Calculated properties

gaseous ScI2, name: scandium diiodide by binary-encounter-Bethe (BEB) theory on Hartree-Fock orbitals with an ωB97M-V threshold (remark: not checked against measurements; its ionization threshold is unsure; Hartree-Fock's electronic state may differ from DFT's; may be too high, from the shift of the highest orbital) -> maximum total electron ionization cross section σ_max 17.6 Å², incident electron energy at maximum ionization cross section 48 eV
gaseous Hf(NMe2)3(OH), name: tris(dimethylamido)(hydroxo)hafnium by binary-encounter-Bethe (BEB) theory on Hartree-Fock orbitals with an ωB97M-V threshold (remark: not checked against measurements; Hartree-Fock's electronic state may differ from DFT's) -> maximum total electron ionization cross section σ_max 29.1 Å², incident electron energy at maximum ionization cross section 78 eV
gaseous SI2, name: sulfur diiodide by binary-encounter-Bethe (BEB) theory on Hartree-Fock orbitals with an ωB97M-V threshold (remark: not checked against measurements) -> maximum total electron ionization cross section σ_max 13.8 Å², incident electron energy at maximum ionization cross section 56 eV
gaseous YF2, name: yttrium difluoride by binary-encounter-Bethe (BEB) theory on Hartree-Fock orbitals with an ωB97M-V threshold (remark: not checked against measurements; Hartree-Fock's electronic state may differ from DFT's) -> maximum total electron ionization cross section σ_max 6.14 Å², incident electron energy at maximum ionization cross section 86 eV
gaseous Cu(hfac), name: (hexafluoroacetylacetonato)copper by binary-encounter-Bethe (BEB) theory on Hartree-Fock orbitals with an ωB97M-V threshold (remark: not checked against measurements; its ionization threshold is unsure; Hartree-Fock's electronic state may differ from DFT's) -> maximum total electron ionization cross section σ_max 17.9 Å², incident electron energy at maximum ionization cross section 118 eV
gaseous Y(MeCp), name: (methylcyclopentadienyl)yttrium by binary-encounter-Bethe (BEB) theory on Hartree-Fock orbitals with an ωB97M-V threshold (remark: not checked against measurements; Hartree-Fock's electronic state may differ from DFT's; a ground state's spin is unsure) -> maximum total electron ionization cross section σ_max 19.3 Å², incident electron energy at maximum ionization cross section 61 eV
gaseous Si(OH)(OtBu)2, name: bis(tert-butoxo)(hydroxo)silicon by binary-encounter-Bethe (BEB) theory on Hartree-Fock orbitals with an ωB97M-V threshold (remark: not checked against measurements) -> maximum total electron ionization cross section σ_max 27.6 Å², incident electron energy at maximum ionization cross section 80 eV
gaseous Ga(iPr)3, name: triisopropylgallium by binary-encounter-Bethe (BEB) theory on Hartree-Fock orbitals with an ωB97M-V threshold (remark: not checked against measurements) -> maximum total electron ionization cross section σ_max 28.0 Å², incident electron energy at maximum ionization cross section 74 eV